Computed values

[r²SCAN with a full core hole] a-In–Ga–Zn–O with cation ratio In:Ga:Zn = 1:2:1, O atom (neighbours Ga at 1.86 Å (which has 4 O), Ga at 1.88 Å (4 O), Zn at 1.90 Å (3 O); 2.85 Å from the defect) at an O vacancy (charge +2; the missing O was bonded to 1 In, 1 Ga and 2 Zn; nearest metals Ga at 2.5 Å, In at 2.6 Å, Zn at 2.6 Å, Zn at 3.4 Å and Ga at 3.5 Å), 1 eV broadening, energy scale calibrated to ZnO's measured peak (remark: such values missed their lab check; a learned potential made the glass): X-ray absorption onset E_onset at the O K edge (0.25 Mb criterion) = 532.55 eV, normalized first moment of the O K-edge XAS spectrum over 528–548 eV = 538.76 eV, O K-edge XANES peak energy (peak 1 of 2) = 534.3 eV, E_peak (O K-edge XAS, 2nd of 2 peaks) = 537.5 eV
[ωB97X-D3(BJ)] gaseous Zn(NH2)2: μ = 1.09 D
[optB88-vdW on rev-vdW-DF2 geometries] bare wurtzite ZnO(10-10), ordered monolayer of the amine C8H19N (R-NH2 → RNH2*, R = octyl), 2.98 molecules per nm², 1 per cell (remark: this kind of calculation missed its lab check; such changes were mostly too negative): work function shift ΔΦ on coating (vacuum-level step, excluding band bending) = -2.07 eV
[LC-ωPBE-D3(BJ)/SMD//B3LYP-D4] aqueous cleavage of the Ge-O bond of Ge(GeH3)3-OH (a cluster model of germanium) by water, 3 further explicit waters, in pure water, associative path (remark: this method missed its lab check): free energy of the pre-reaction complex with respect to the isolated reactants at 25 °C = 10.4 kJ/mol, ΔG of the adduct intermediate with respect to the separate reactants at 25 °C = 108.3 kJ/mol, Gibbs free energy change from the separated reactants to the product complex at 25 °C = 12.0 kJ/mol
[DFT-HSE06] interstitial H near the HfO₂/Ge(001) interface, 1.2 Å into the Ge from interface 2, the lower (001) face of Ge against HfO2, bonded to 1 O at charge +1, bonded to 1 O at charge -1 (remark: one site in one model; shallow levels aren't counted; includes a wider rearrangement of the stack; the H stays a proton, with its electrons on the stack's own atoms; its depth differs with its charge): most stable defect charge state with the Fermi energy at the top of the germanium valence band = 1 e, charge state of lowest formation energy at the Ge conduction band minimum = -1 e
[HSE06 on r²SCAN geometries] non-crystalline In-Zn oxide of metal composition In:Zn = 1:1, Zn atom (bonded to 4 O; 3.55 Å from the defect) at interstitial H (charge -1; as a hydroxyl; nearest metals In at 2.5 Å, In at 2.7 Å, In at 2.8 Å, In at 2.8 Å and In at 3.1 Å) (remark: such values missed their lab check; a learned potential made the glass; it may ionize in a larger cell; metals trap two of the electrons, and in HSE06 such forms are almost never as stable as charge +1): ⁶⁷Zn NQCC (C_Q) = -16.9 MHz
[DFT-r2SCAN] rutile GeO2 [P42/mnm], Br migration by the interstitial mechanism, path: the lowest for long-range travel, charge -1 (remark: a rival form or path lies close; it may have changed its form; not checked against measurements): diffusion barrier at -2% equibiaxial strain in the (001) plane = 1.072 eV
[binary-encounter-Bethe (BEB) theory on G0W0 levels//ωB97X-D3(BJ)] gaseous RhMe(CO)4, name: tetracarbonyl(methyl)rhodium (remark: not checked against measurements): Maxwellian electron-impact ionization rate coefficient at Te = 2 eV = 5.9e-16 m³/s, Maxwellian electron-impact ionization rate coefficient at Te = 3 eV = 4.2e-15 m³/s, Maxwellian electron-impact ionization rate coefficient at Te = 5 eV = 2.6e-14 m³/s, Maxwellian electron-impact ionization rate coefficient at Te = 10 eV = 1.3e-13 m³/s
[ωB97M(2) with measured sublimation enthalpies] reaction Pt(CH3)3Cp(g) → Pt(s) + 4 C2H2(g) + 3 H2(g) (remark: the same calculation in ωB97M-V missed its lab check): ΔHr at 298 K = 7.57 eV
[harmonic transition-state theory on r²SCAN+rVV10//rev-vdW-DF2] the reaction Cu(hfac)(cod)* + H* → Cu(cod)* + Hhfac* on Al-terminated θ-CuAl2(001) precovered with 13.7 H per nm², 1.83 nm² cell, Hhfac: hexafluoroacetylacetone (enol), cod: 1,5-cyclooctadiene, hfac: hexafluoroacetylacetonate (remark: the same calculation in rev-vdW-DF2 missed its lab check on clean surfaces' barriers; the surface itself rearranges; the layer rearranges into a higher form than its reference, and a lower one may exist; an adsorbed state may be short-lived; it may split as it lands; may include a further rebuilding of the surface; only an estimate, as no saddle converged; may be too fast, as any rise to the separated fragments isn't counted): lg(kf/s⁻¹) at 200 °C, site-normalised, unit coverages = -11.6, lg(kf/s⁻¹) at 300 °C, site-normalised, unit coverages = -7.3, lg(kf/s⁻¹) at 400 °C, site-normalised, unit coverages = -4.2
[r²SCAN+rVV10] α-cristobalite SiO₂(101) surface with 4.9 single silanol groups per nm², gain peak (mostly the symmetric C-H stretch of CH3 bonded to N) in the infrared difference spectrum (after less before, reacting groups only, field normal to the surface, 20 cm-1 line width) of the step Hf-O-H* + Zr(NMe2)4 → Hf-O-Zr(NMe2)3* + HNMe2 (earlier: HfCl4 binds at O-H and loses Cl as HCl, then H2O replaces the grafted group's Cl with OH, releasing HCl (three times)), 1.6 nm² cell (remark: not checked against measurements; the product may have lower forms): per-cell gain in infrared absorption intensity, given as that of one equally tall line = 170 km/mol
[LAK] substitutional C at the N site in an amorphous HfO₂ stack between TiN(001) electrodes, in the electrode's outer plane at interface 1, at a site bonded to 5 Ti, 8.6×10¹³ per cm² (remark: one site in one model): carbon Bader charge = -1.92 e
[rev-vdW-DF2] unfunctionalized NiAl(110), ordered monolayer of the thiol C6HF5S (R-SH → RS* + ½ H2, R = pentafluorophenyl), 2.89 molecules per nm², 1 per cell (remark: this kind of calculation missed its lab check; such tilts were far too large): tail-group tilt (from surface normal) = 42 degrees
[rev-vdW-DF2] a 2-atom Re cluster on bare Si(100), with buckled dimers (p(2×2)), lowest form found, including any reaction with the surface (remark: the same calculation in r2SCAN+rVV10 missed its lab check; an atom lies within the surface; the lowest form lies wholly beneath the top layer; another search's cluster is lower in this method; it reacts with the surface, and a lower structure may well be missing): cluster binding energy per atom vs. separated adatoms on the surface (positive = bound) = -0.98 eV, energy per metal atom referenced to the bulk phase of the metal = 1.35 eV, per-atom atomization energy of the supported cluster, to free atoms and the bare surface = 6.73 eV
[HSE06-D3(BJ)//r²SCAN+rVV10] bare m-ZrO₂(001), etch step Cl2(g) → Cl (on 1 O and 2 Zr) + Cl (on 1 Zr) (Cl2 breaking its Cl-Cl bond), 1.07 nm² cell (remark: not checked against measurements; the surface is metastable, as it has a lower form): binding energy of the reactant to the surface (negative if bound) = -0.69 eV
[BEEF-vdW on rev-vdW-DF2 geometries] bare W(110) substrate, ordered monolayer of C6H6O (R-OH → RO* + ½ H2, R = phenyl), 4.72 molecules per nm², 2 per cell (remark: this kind of calculation missed its lab check; such changes were mostly too negative; a ring has leant over, and binds through its carbons): Φ_coated − Φ_uncoated = -1.08 eV
[ωB97M-V/C-PCM//B3LYP-D4] aqueous cleavage of the Si-O bond of SiF₂-O in the ring SiF₂O(SiH₂O)₄ (a cluster model of SiO₂) by HF, 3 further explicit waters, etchant at 1 mol/L, associative path (remark: this method missed its lab check): Gibbs free energy change from the separated reactants to the product complex at 25 °C = 37.0 kJ/mol
[RPBE//rev-vdW-DF2] CF₂C(O)CC(CF₂)O* → CF₂C(O)CC(CF)O* + F* on η2-CuAl(001) (Al/Cu-terminated, axis convention b < c < a) (remark: the saddle has no imaginary mode on a rigid slab): transition-state energy relative to the adsorbed reactant = 0.41 eV
[DFT-r2SCAN] O vacancy with added H and Cl near the interface of SiO2 on Si(001) (model 2), 0.8 Å into the Si from interface 1 (remark: one site in one model; not checked against measurements): passivation energy with atoms taken from or released to H₂ and Cl₂ molecules, EF at mid-gap of Si (negative exothermic) = -1.23 eV, passivation reaction energy (negative if exothermic) from HCl (Fermi level at mid-gap of Si) = -0.26 eV
[DFT-r2SCAN] a-In–Ga–Zn–O with cation ratio In:Ga:Zn = 2:1:3, Zn atom (bonded to 4 O; to 5 O without the defect; 2.53 Å from the defect) at interstitial H (charge -1; as H on metal; nearest metals Zn at 1.7 Å, Zn at 1.7 Å, Zn at 2.5 Å, Zn at 2.7 Å and In at 3.0 Å) (remark: such values missed their lab check; a learned potential made the glass; usually not the lowest form at this charge; includes a lasting rearrangement of the glass): ⁶⁷Zn NQCC (C_Q) = 29.9 MHz, electric field gradient asymmetry parameter = 0.76
[RPBE on r²SCAN geometries] cubic PtAl₂ (platinum dialuminide) [Fm-3m], Ca replacing Al (Ca_Al) (remark: not checked against measurements): Ca impurity formation energy, referenced to bulk Ca and bulk Al = 1.14 eV
[r²SCAN ΔSCF on HSE06 geometries] SiO2 on Si0.75Ge0.25(110) strained to Si, Si atom (bonded to 4 O at 1.59 to 1.63 Å; 3.4 Å from the defect's centre; 2.5 Å into the amorphous SiO2 from the interface) at interstitial H (charge -1; 0.1 Å into the Si0.75Ge0.25 from the interface) in a stack (remark: atoms' shifts narrowly missed their lab check; one small model of the interface; the frozen core made Si's shifts 12% too large in test molecules; includes this model's interface dipole): ΔBE(Si 2p) vs. the interior average of defect-free Si₀.₇₅Ge₀.₂₅ = 2.81 eV
[BEEF-vdW on rev-vdW-DF2 geometries] bare rutile SnO₂(110), ordered monolayer of the phosphonic acid C11H23O3P (R-PO(OH)2 → RPO3H* + H*, R = undec-10-enyl, H* on a surface anion), 2.33 molecules per nm², 1 per cell (remark: not checked against measurements; sensitive to the slab's thickness; protons moved, so the layer isn't quite the equation's product): energy change per molecule on reaction of the gas with the uncoated surface (negative if energy is released) = -3.74 eV
[r²SCAN ΔSCF on HSE06 geometries] a-SiO₂-coated a-InGaZnO₄, In atom (bonded to 6 O at 2.03 to 2.37 Å; 3.2 Å from the defect's centre; 1.8 Å into the amorphous InGaZnO4 from the interface) at a Ga vacancy with added H (charge -2; 3.0 Å into the amorphous InGaZnO4 from the interface) in a stack (remark: atoms' shifts narrowly missed their lab check; one small model of the interface; includes a wider rearrangement of the stack): In 3d BE shift (reference: mean peak position inside the amorphous InGaZnO₄, defect absent) = -0.37 eV